Formula & Symmetry & Method & Result \\
\hline
Sr₂CaAu₄Ga₃ & P4̄m2 & r2SCAN & elastic shear modulus 18.0 GPa; universal anisotropy index (5G_V/GR + KV/KR − 6) 0.21 \\
PdCr2S4 & Fd-3m & r2SCAN & elastic shear modulus 18.3 GPa; Young's modulus (Y) 51.8 GPa; universal anisotropy index (5G_V/GR + KV/KR − 6) 3.4 \\
Ti3NbIn2 & P-3m1 & r2SCAN & elastic shear modulus 50.9 GPa; Young's modulus (Y) 134 GPa; ν 0.31; universal anisotropy index (5G_V/GR + KV/KR − 6) 1.0 \\
SrCaNiGa & R3m & r2SCAN+rVV10 & elastic shear modulus 4.3 GPa; Young's modulus (Y) 12.1 GPa; universal anisotropy index (5G_V/GR + KV/KR − 6) 5.7 \\
Ca2CoIr3 & R-3m & r2SCAN & elastic shear modulus 52.3 GPa; Young's modulus (Y) 141 GPa; universal anisotropy index (5G_V/GR + KV/KR − 6) 0.85 \\
NbV₅Mo₂ & I4/mmm & r2SCAN & elastic shear modulus 57.9 GPa; Young's modulus (Y) 157 GPa; universal anisotropy index (5G_V/GR + KV/KR − 6) 0.77 \\
IrMoSe₄ & P1 & r2SCAN+rVV10 & elastic shear modulus 25.8 GPa; Young's modulus (Y) 65.6 GPa; ν 0.27; ρ_calc 7.79 g/cm3; bulk modulus B 35.6 GPa; universal anisotropy index (5G_V/GR + KV/KR − 6) 7.4 \\
ScHf₂Zn & I4/mmm & r2SCAN & elastic shear modulus 60.5 GPa; Young's modulus (Y) 149 GPa; ν 0.23; bulk modulus B 93.4 GPa; universal anisotropy index (5G_V/GR + KV/KR − 6) 0.81 \\